1. regular C-C bond with added 2 H near the interface of SiO2 on the polar faces of 4H-SiC (model 4), 1.1 Å deep in 4H-SiC, interface 1, Si-face (0001) 4H-SiC/SiO2: DFT-r2SCAN (remark: one site in one model; the defect moves or rebonds away from this site; not checked against measurements) binding energy (positive if bound) relative to 2 separate atoms of interstitial H 7.2 Å into the 4H-SiC (Fermi level at the VBM of 4H-SiC) 2.22 eV, binding energy (positive if bound) relative to 2 separate atoms of interstitial H 7.2 Å into the 4H-SiC (Fermi level at mid-gap of 4H-SiC) 4.83 eV, binding energy (positive if bound) relative to 2 separate atoms of interstitial H 7.2 Å into the 4H-SiC (Fermi level at the CBM of 4H-SiC) 2.46 eV